Calculated properties

With r2SCAN+rVV10, we obtain for polar orthorhombic (Pca21) ZrO2 with N on 3.12% of the anion sites and F on 3.12% of the anion sites (Zr32O60N2F2 supercell, zero stress) a mass density of 6.010 g/cc and an effective polar phonon frequency of 310 cm⁻¹.

With r2SCAN+rVV10, we obtain for wurtzite-type GaN with indium substituted on 33.3% of the cation sites ((0001) film, ε_xx = ε_yy = +3%, single SQS cell (Ga32In16N48)) a mass density of 6.262 g/cc, an effective polar phonon frequency (⊥ c) of 476 cm⁻¹ and an effective frequency of polar phonons polarized along c of 467 cm⁻¹.